β-Ga2O3, C substituting for O adjacent to H at an interstitial site, on the O site with 3 Ga neighbours at a mean 1.91 Å, net spin 1 μB at charge 0 and 0 μB at charge -1 | HSE06 (remark: one charge is never the lowest (negative U); such barriers missed their lab check, and real ones can be far lower) | classical barrier for electron capture at charge state 0 (configuration-coordinate diagram) 0.08 eV | Marcus barrier for electron capture in charge state 0 0.09 eV
monoclinic HfO2 (space group P2_1/c), W substituting for Hf adjacent to H at an interstitial site, net spin 2 μB at charge +1 and 1 μB at charge 0, in a metastable form at charge +1 | DD-r2SCAN (remark: the carrier changes its orbital on the way; one vibration describes it poorly; the carrier moves to other atoms on the way, and a lower barrier may exist; from an extrapolated curve; such barriers missed their lab check, and real ones can be far lower) | classical barrier for electron capture at charge state +1 (configuration-coordinate diagram) 0.00 eV